Crystal & Symmetry & System & Method & Result \\
\hline
NiPtRu₂ & P4mm, tetragonal & - & DFT (PBEsol) & average DOS within approximately ±0.2 eV of the Fermi level 1.185 states/eV per atom; ⟨vF⟩ 3.830 10⁵ m/s \\
Hf₂NbSi₄Zr & Pmm2, orthorhombic & - & DFT (PBEsol) & average DOS within approximately ±0.2 eV of the Fermi level 0.477 states/eV per atom \\
Cs₂CuInO₂ & C2/m, monoclinic & using the Cs₂AgCuO₂ cell parameters & r2SCAN meta-GGA & average DOS within approximately ±0.2 eV of the Fermi level 0.233 states/eV per atom \\
C₂MoSi & P6₃mc, hexagonal & - & DFT (PBEsol) & average DOS within approximately ±0.2 eV of the Fermi level 0.347 states/eV per atom; Hill-averaged shear modulus GH 101.9 GPa; modulus of elasticity (Hill average) 265.5 GPa; C11 375.7 GPa; C12 157.9 GPa; C13 123.8 GPa \\